| compound | symmetry | method | result |
|---|---|---|---|
| MnPtZn2 | No. 59 | r²SCAN | DOS at EF with SOC 0.29 per eV per atom; cohesive energy with SOC 3.31 eV per atom |
| Ca2Ir3PtGe4 | No. 115 | r²SCAN | DOS at EF with SOC 0.50 per eV per atom |